Task: estimate the r2SCAN+rVV10 result for a top Al atom (originally bonded to 3 O) carrying 3 Cl and 1 THF (the surface has 3 H on its O atoms) on pristine α-Al2O3(0001) (1.37 nm² supercell) (remark: a state may be metastable).
Answer: Al Bader charge 2.53 e, overall QTAIM (Bader) charge of the ligands -2.51 e, Al atom outward displacement 2.14 Å, bond length from the Al atom to its nearest bonded surface atom 1.79 Å and residual coordination number of the Al atom to the surface 1

Task: estimate the r2SCAN+rVV10 result for a top Al atom (originally bonded to 5 F) carrying 1 OiPr (the surface has 1 F fewer) on five-coordinate site of α-AlF3(01-12) (1.92 nm² supercell).
Answer: Al Bader charge 2.64 e, overall QTAIM (Bader) charge of the ligands -0.80 e, Al atom outward displacement 0.10 Å, bond length from the Al atom to its nearest bonded surface atom 1.76 Å and residual coordination number of the Al atom to the surface 4